Calculated properties

Task: estimate the HSE06 result for interstitial H in amorphous In-Zn oxide (In:Zn = 1:1) (162-atom sample no. 3, Fermi level at the conduction band minimum, against ½H2) (remark: a learned potential made the glass; the activation energy is too high, to judge by measurements).
Answer: lowest formation energy plus long-range migration barrier (charge +1) -0.23 eV

Q: What does HSE06 give for O vacancy in a-InGaZnO₄ (E_F at CBM, ½O₂ as reference state, 168-atom structure no. 7) (remark: a learned potential made the glass; not checked against measurements; corrected for the glass's own relaxation)?
A: The lowest formation energy plus long-range migration barrier (charge +2) is 3.34 eV.